Simulation summary

DFT (r2SCAN) gives a (100)-oriented surface of YHfRh2 (P4/mmm, tetragonal) (terminated by half a layer of Rh, with YHf beneath) a tensile surface stress τ averaged over in-plane directions of 0.6 N/m.
r2SCAN with HSE06 band edges gives Al on the Zn site (AlZn) in Sr2Zn2O2SeS (P3m1, trigonal) (site 1c at 2/3 1/3 0.78, in the growth that favours it most) a formation energy with the Fermi level at midgap of 2.06 eV.
hybrid DFT (HSE06) predicts that a (100)-oriented surface of CaCo3(P2O7)2 (P21/c, monoclinic) (terminated by O (out of PO), with half a layer of Ca, P (out of PO) and O beneath, from the bulk band edges) has a VBM depth below vacuum of 7.82 eV.
r2SCAN with HSE06 band edges gives interstitial H (H_i) in Bi2P4O13 (C2/c, monoclinic) an E_ZPL (hole capture, initial charge -1) of 3.51 eV, a lattice relaxation energy for hole capture by the -1 charge state of 2.44 eV, a luminescence band maximum for radiative capture of a hole by the defect with charge -1 of 1.07 eV and a photoluminescence linewidth at room temperature for recombination of a valence-band hole with the defect in charge state -1 of 0.94 eV.